At the MACE-MPA-0 (machine-learned potential) level, LaMg2Cu2 (space group I4/mmm) shows a formation energy of -0.15 eV per atom. According to HISS, In<sub>2</sub>GaAsSb<sub>2</sub> (space group #115) (under 6 GPa pressure) has a volume of 27.6 Å³ per atom. According to MACE-MPA-0 (machine-learned potential), KTlSSe (space group #24) has a lowest optical phonon at the zone centre (negative if imaginary) of 42.86 cm⁻¹. According to DFT-r2SCAN, AcZn2PN4 (space group I-42m) has a hole mass (harmonic mean over directions) of 0.765 m_e. According to DFT-PBEsol, K2Na2MgZn3P4 (space group Fmm2) (+1% uniaxial strain along [100]) has a lowest optical phonon at the zone centre (negative if imaginary) of 95.46 cm⁻¹. According to DFT-PBEsol, Na2Ga2S2TeSe (space group Pm) (on the lattice of In2Ga2S2TeSe) has a mean distance to the nearest neighbour of 2.379 Å and a mean distance from the Na site to its 4 nearest neighbours of 2.894 Å. At the HISS level, Ti<sub>4</sub>RuPd (space group #123) shows a calculated band gap of 0.00 eV. According to DFT-r2SCAN, SrGa2Se2Te2 (space group Cccm) has a mean electron effective mass of 0.34 electron masses. At the DFT-HSE06 level, NbVAu<sub>2</sub> (space group #123) (ε<sub>biax</sub> = -1.5% in the (110) plane) shows a calculated band gap of 0.00 eV. At the DFT-PBEsol level, YZrInGa (space group #99) shows a density of states within about 0.2 eV of the Fermi level of 0.891 states/eV per atom, a shear modulus (Hill average) of 41.36 GPa, a Young's modulus (Hill average) of 106.9 GPa, an elastic constant C11 of 119.2 GPa, an elastic constant C12 of 58.08 GPa and an elastic constant C13 of 73.41 GPa. According to GAM, ordered CuIn<sub>0.5</sub>Ga<sub>0.5</sub>Se<sub>2</sub> (space group #82) (uniaxial strain ∥ [110]: +2%) has a volume of 25.9 Å³ per atom. At the PET-OMAD-S+D3(BJ) (machine-learned potential) level, BSe (space group R-3m) (remark: without LO-TO splitting) shows a highest zone-center phonon frequency of 1027 cm⁻¹.